Simulation summary

Crystal; Theory; Remark; Result
C₆H₆* → c-[CCHCHCHCHCH]* + H* step on the Ru(101̄1) slab; harmonic transition-state theory on r²SCAN+rVV10//rev-vdW-DF2; the same calculation in rev-vdW-DF2 missed its lab check on barriers; "log10 of the forward rate constant in s⁻¹ at 200 °C 8.0; log10 of the forward rate constant in s⁻¹ at 300 °C 8.9; log10 of the forward rate constant in s⁻¹ at 400 °C 9.6; log10 of the backward rate constant in site⁻¹ s⁻¹ at 300 °C and unit coverages 7.0; log10 γ at 300 °C, γ = reaction probability per gas-surface collision 0.0"
the reaction SiC* → C* + Si* on Mo(321); harmonic transition-state theory on rev-vdW-DF2; this method missed its lab check on barriers; "log10 of the forward rate constant in s⁻¹ at 200 °C 6.0; log10 of the forward rate constant in s⁻¹ at 300 °C 7.2; log10 of the forward rate constant in s⁻¹ at 400 °C 8.0; log10 of the backward rate constant in site⁻¹ s⁻¹ at 300 °C and unit coverages 7.3"